First-principles data

Calculations on the band of the O-H stretch of weakly hydrogen-bonded OH bonded to Si (the higher in wavenumber of 2 such; 3 modes per cell) at the reacting site before the step O-H* + HfBr4 → O-HfBr3* + HBr on α-cristobalite SiO2(101) with 4.9 single silanols per nm² (1.6 nm² cell) with PBEsol (remark: such values missed their lab check in r2SCAN+rVV10) yield an intensity-weighted harmonic frequency ΣI_iω_i/ΣI_i of 3588 cm⁻¹.